Calculated properties

With PBE+U, we obtain for YFeSi₂O₇ (space group C2, #5) a lattice parameter a of 6.658 Å, a b-axis length of 8.582 Å, a cell parameter along the c axis of 4.692 Å and an angle between the a and c axes of the conventional cell of 101.1 °.

With SevenNet-0 (machine-learned potential), we obtain for ErNbO₄ (space group I4̄m2, #119) an enthalpy of formation of -3.06 eV atom⁻¹.